Simulation summary

crystal, symmetry, case, theory, remark, ΔEf [eV/atom]
LiHg2InSe2S2, P-4, 2 + 2 superlattice, r2SCAN meta-GGA, -, -0.7
orthorhombic Ba2AgIrS4, "Amm2, no. 38", 2/2 superlattice, HSE06 hybrid DFT, -, -1.2
rhombohedral Ti2Zn3Rh3, "R-3m, no. 166", 2/2 superlattice, DFT (PBEsol), -, -0.5
monoclinic LaGaTeSe, "Pm, no. 6", 4/4 superlattice, DFT (PBEsol), -, -1.2
orthorhombic LaTaFeSn2, "Cmme, no. 67", 1/1 superlattice, BEEF-vdW, doubtful: it includes the strain energy of another functional's geometry, -0.1
SrRhNiBi2, P4/nmm, -, SevenNet-l3i5 (machine-learned potential), -, -0.4
tetragonal CuHg2BSe4, "I-4, no. 82", -, MACE-MPA-0+D3(BJ) (machine-learned potential), -, -0.1
orthorhombic Ta3Ti3WIr5, "Cmmm, no. 65", 2/2 superlattice, SevenNet-0 (machine-learned potential), doubtful: it relaxed to a cell whose proportions differ from the given one's by over 8%, -0.6